First-principles data

Crystal; Case; Method; Remark; Activation barrier relative to the adsorbed reactants [eV]; Transition-state energy minus the sum of the isolated reactant energies [eV]; Reverse barrier height [eV]; Overall E_a (max. rise from any state to a later state) [eV]
H-terminated Si(111) (one H per surface Si atom); etch step Br2(g) → Br (on a further Si) + Br (on a further Si), with the surface's Si-Si parted, and Si-H formed (the first reaction of Br2 near the Ge-Si back bond of (*Si)GeBr3), periodic slab with a lateral area of 1.15 nm²; rev-vdW-DF2//r2SCAN+rVV10; "r2SCAN+rVV10 missed its lab check on barriers; another bond may react more easily"; 0.72; 0.28; 0.35; 0.72